At the HSE06-D3(BJ)//r2SCAN+rVV10 level, the etch step *Ga + *AsH2 + HF(g) → *Ga-F + AsH3(g) (HF turning AsH2 into AsH3, with its F going to Ga; once the site has reacted with 2 HF) on bare (110) surface of In0.5Ga0.5As (1.46 nm² cell) (remark: not checked against measurements; other bonds change too; the alloy is an ordered stand-in) shows an energy of the separated products relative to the separated reactants for the best site found of 0.64 eV.

At the r2SCAN meta-GGA level, the Ti(Si)-Mg(Si) associate in 4H-SiC (No. 186) (4H polytype, charge -1, C1 symmetry, local vibrational mode: the 3rd highest of 4, mostly of atoms other than the defect's Mg, in a phonon gap) (remark: its lab check passed, but had no case like this) shows a change in harmonic vibrational wavenumber when magnesium-26 replaces magnesium-24 in the defect center of -2.0 1/cm and a harmonic wavenumber shift on replacing ¹²C with ¹³C at a neighboring site 2.06 Å from the defect Mg atom of -16.2 1/cm.

According to HSE06 ΔSCF on r2SCAN+rVV10 geometries, a C atom (in C12H29O4Zr; bonded to H, O and 2 C; C-O 1.46 Å, C-C 1.51 Å) of reacted Zr(OiPr)4 (turned into C12H29O4Zr (with H from the slab, on O)) on low-cristobalite SiO2 (101) facet terminated by single silanols at 4.9/nm² (coverage 0.61 per nm²) (remark: not checked against measurements; other products may be lower) has a core-level C 1s binding-energy shift (relative to C bonded to H, O and 2 C in gaseous Zr(OiPr)4) of 0.29 eV.

At the GGA-PBEsol level, the band of the O-H stretch of OH bonded to Si (3 modes per cell) at the reacting site after the step O-H* + SiMe3(NMe2) → O-SiMe3* + HNMe2 on silicon (111) surface terminated with one OH group per outermost atom (1.2 nm² cell) (remark: an idealized termination; the product may have lower forms) shows an intensity-weighted band center in the harmonic approximation of 3622 1/cm.